Computed values

We ran DFT (PBEsol) on CaPd2PAs (space group I4mm) and found that its lowest zone-centre optic mode frequency (negative when imaginary) is 79.88 cm⁻¹, its phonon-induced electrical resistivity parallel to the basal plane at 300 K is 31.94 uOhm cm, its 300 K lattice-scattering resistivity along c is 13.46 uOhm cm, its electron-phonon coupling constant λ is 0.473 and its electronic mean free path ℓ at 300 K is 6.525 nm. When Pb6CdSTe6 (space group R3m) (-1.5% biaxial strain in the (0001) plane) is calculated with MACE-MPA-0 (machine-learned potential), the lowest zone-centre optic mode frequency (negative when imaginary) is 19.83 cm⁻¹. We ran hybrid DFT (HSE06) on WV3N4 (space group P3m1) and found that its lowest zone-centre optic mode frequency (negative when imaginary) is 52.57 cm⁻¹. We ran DFT (PBEsol) on Ga2AlAsSb2 (space group I-4m2) (-3% uniaxial strain along [110]) and found that its lowest zone-centre optic mode frequency (negative when imaginary) is 55.82 cm⁻¹.